Computed values

Crystal, System, Method, Remark, "Segregation energy relative to the equivalent site in bulk RuAl (negative if bound), most stable site [eV]"
Ti substituting for Ru at the Σ5 (310)[001] symmetric tilt grain boundary in CsCl-type RuAl, 1.18 solute atoms per nm², PBEsol, not checked against measurements, -1.55